Crystal  System  Method  Remark  Theoretical mean energy of the minority-spin Se p level in the gap (above the valence band edge) [eV]  Theoretical bottom of the minority-spin Se p level in the gap (above the valence band edge) [eV]  Theoretical top of the minority-spin Se p level in the gap (above the valence band edge) [eV]  Filling of the minority-spin Se p level in the gap [%]  Share on Se of the minority-spin Se p level in the gap [%]
AlN:Se (P63mc, [Se] = 3.0×10²¹ cm⁻³, 6.25% of N sites)  without spin-orbit coupling, periodic arrangement of neutral dopant atoms, undoped bulk r2SCAN cell dimensions  HSE06 on r2SCAN geometries  not checked against measurements; the structure may be peculiar to so small a cell  0.41  0.34  0.61  100  38